Computed values

compound & symmetry & system & functional & remark & result \\
\hline
Fe3Co5Pt8 & Amm2 & - & DFT-PBEsol & - & formation energy from the elements -0.12 eV per atom \\
Ni2ZnGe & Fm-3m & neutral Ge vacancy, 32-atom cell, from the pure elements & DFT (r2SCAN) & doubtful: it includes the strain energy of another functional's geometry & formation energy 1.41 eV \\